DFT results

formula  space group  case  theory  result  measured
AgCNS  R3m, rhombohedral  -  r2SCAN meta-GGA  formation energy 0.2 eV/atom  AgCNS (thiocyanate, C2/c): formation enthalpy 21 kcal/mol (298 K)
Y4N2Br5Cl  Cm, monoclinic  -  DFT (PBEsol)  mean electronic relative permittivity 4.369; long-wavelength refractive index (mean over directions) 2.090  -
YSrSi2  Amm2, orthorhombic  -  DFT (PBEsol)  volume 24 Å³/atom  -
SnRh5  Cmmm, orthorhombic  -  SCAN+rVV10  density of states within about 0.2 eV of the Fermi level 1.139 states/eV per atom  -
AlNi2Er2  Immm, orthorhombic  -  r2SCAN meta-GGA  volume 18 Å³/atom  -
kesterite Cu2ZnGeS4  I-4  -  DFT (PBEsol)  volume 18 Å³/atom  -
Zn2CdS3  Cc, monoclinic  at 2 GPa  r2SCAN meta-GGA  lowest optical phonon at the zone centre (negative if imaginary) 52.50 cm⁻¹; mean electronic relative permittivity 5.482; long-wavelength refractive index (mean over directions) 2.341  -
In2AgAsS2  I-4m2, tetragonal  -  DFT (PBEsol)  shear modulus (Hill average) 18.66 GPa; Young's modulus (Hill average) 50.71 GPa; elastic constant C11 95.71 GPa; elastic constant C12 35.00 GPa; elastic constant C13 51.30 GPa; elastic constant C33 72.47 GPa  -